O-deficient site (V_O) with 2 H added, close to the a-HfO2/a-SiO2 interface, 5.5 Å into the amorphous SiO2 from interface 1 by TASK (remark: one site in one model; one charge is only metastable; the passivant doesn't stay bonded at the defect; its depth differs with its charge; the same calculation in HSE06 missed its lab check) -> +3/+2 trap level above the valence band edge of amorphous HfO2 -1.19 eV
O-deficient site (V_O) with 2 H added, close to the a-HfO2/a-Al2O3 interface, 0.1 Å into the amorphous Al2O3 from interface 1 by HISS (remark: one site in one model; a metastable level in HSE06; the passivant doesn't stay bonded at the defect; includes a wider rearrangement of the stack; the same calculation in HSE06 missed its lab check) -> +4/+3 trap level above the valence band edge of amorphous HfO2 5.46 eV, +3/+2 trap level above the valence band edge of amorphous HfO2 2.06 eV